Q: What does HSE06+D3 give for ScOI (No. 12) ((100) plane strained biaxially by -3%, remaining dimensions unchanged) (remark: doubtful: two programs disagree under rVV10)?
A: The strain energy Es is 22.41 meV per atom.

Q: What does HSE06+D3(BJ) give for laitakarite (Bi₄Se₃) (biaxially strained by -1% in the (10-10) plane)?
A: The strain energy Es is 1.414 meV per atom and the avg. in-plane stress (+ = tension) is -0.811 GPa.

Task: estimate the DFT (PBEsol) result for Ga4SbAs3 (Cm) (+3% uniaxial strain along [001], other dimensions held).
Answer: strain energy Es 7.697 meV per atom and σ_uniaxial (tensile > 0) 3.337 GPa

Q: What does PET-OMat-S (machine-learned potential) give for Ta₃W₃Mo₂ (No. 71) (uniaxial strain ∥ [001]: +2.4%, transverse dimensions constant)?
A: The strain energy Es is 10.19 meV per atom and the σ_uniaxial (tensile > 0) is 7.938 GPa.

Task: estimate the MACE-MPA-0 (machine-learned potential) result for ordered AlP₀.₅As₀.₅ (No. 31) (-2.4% uniaxial strain parallel to [010]).
Answer: strain energy Es 4.092 meV per atom and σ_uniaxial (tensile > 0) -2.418 GPa

Q: What does HISS give for SrMg2Hg2 (I4/mmm) (+0.8% biaxial strain in the (100) plane) (remark: doubtful: the k-mesh, or the interpolation on it, may be too coarse)?
A: The strain energy Es is 0.827 meV per atom and the avg. in-plane stress (+ = tension) is 0.616 GPa.

Q: What does HSE06+D3 give for In₄Ga₂Se₅S (No. 156) (uniaxial strain ∥ [1-100]: +2.4%, transverse dimensions constant)?
A: The strain energy Es is 2.740 meV per atom and the σ_uniaxial (tensile > 0) is 1.553 GPa.

Task: estimate the MACE-MPA-0 (machine-learned potential) result for MnAl₆ (No. 63) (sheared by +2.4% between the [001] and [100] axes).
Answer: strain energy Es 0.897 meV per atom and shear stress τ 0.800 GPa